[MACE-MPA-0 (machine-learned potential)] NbHf2VC4 (010) surface (C2/m, no. 12), 6.3 Å film: surface energy = 2.69 J m⁻²
[DFT (PBEsol)] ZnCs4As2 (11-20) surface (R-3m, no. 166), 12.3 Å film: EA = 1.80 eV
[r2SCAN+D3(BJ)] InHS (P-1), As substituting for S, 1 in 8: substitution energy = 2.18 eV
[DFT-LDA] FeV2O4 (Fd-3m), Au substituting for Fe, 1 in 4: electronic density of states near the Fermi level (within about 0.4 eV) = 0.804 states/eV per atom, DOS spin polarization near EF = 70.43 %, total magnetization of the cell = 1.956 μB, largest single-site spin moment (m_max) = 3.309 μB
[HSEsol] DyTiGe, (001) film, about 8 Å thick, with Sc for the outermost Dy: electronic density of states near the Fermi level (within about 0.2 eV) = 0.264 states/eV per atom, DOS spin polarization near EF = 46.06 %, largest single-site spin moment (m_max) = 0.766 μB
[MACE-MPA-0 (machine-learned potential)] ordered Ta0.75Nb0.25Ru (I4/mmm, no. 139) (remark: doubtful: the cell and its end members may not have kept one structure): mixing energy relative to TaRu and NbRu in the P4/mmm structure = -1.537 meV per atom
[r2SCAN+SOC] weissbergite (thallium antimony sulfide), (001) slab, 11.2 Å film: EA = 3.54 eV
[r2SCAN+D3(BJ)-ATM] In2Ba3O4S2 (101) surface (I4/mmm, no. 139), 12.7 Å film: theoretical lowest direct bandgap = 0.764 eV
[vdW-DF3-opt1] Sc2GeTe (R3m, no. 160), Sb substituting for Te (Sb_Te), 1 in 7: electronic density of states near the Fermi level (within about 0.4 eV) = 0.398 states/eV per atom
[DFT (PBEsol)] ordered NbAs0.5P0.5 (P1, no. 1), Mo substituting for Nb (Mo_Nb) (site 1 of 4), 1 in 12: substitution energy = 0.86 eV
[TASK] Cs3BP2 (110) surface (C2/c, no. 15), 19.8 Å film: ionization potential (IP) = 2.17 eV
[r2SCAN+SOC] In9Y2La (P4/mmm, no. 123), Ta substituting for Y (Ta_Y), 1 in 4 (remark: doubtful: it includes the strain energy of another functional's geometry): substitution energy = 3.42 eV